First-principles data

formula, space group, expt., functional, K0 [GPa]
TaAgN2, I-42d, -, PET-OMAD-S (machine-learned potential), 136
Nb2AlC, Cm, Nb2AlC (P63/mmc): bulk modulus 208 GPa (anvil cell compression), r2SCAN meta-GGA, 185
Sc6P2As3Sb, C2/m, -, PET-OMat-S (machine-learned potential), 82
MgKSbBr4Cl2, C2, -, r2SCAN meta-GGA, 16